DFT results

[rev-vdW-DF2] TaCl5 adsorbed on bare Pt(111), coverage 0.94 per nm², intact: shortest bond from adsorbate Ta to surface Pt = 2.55 Å